DFT results

rock-salt barium oxide | DFT-r2SCAN | rigidity modulus: 37 GPa | Young's modulus (Y): 96 GPa [measured: shear modulus = 36.79 GPa (rock salt, 296 K, adiabatic, Hill average of single-crystal constants, ultrasonic pulse)]
Nb2Ti2AlN5 (I4/mmm, tetragonal) | DFT-r2SCAN | rigidity modulus: 178 GPa | Young's modulus (Y): 446 GPa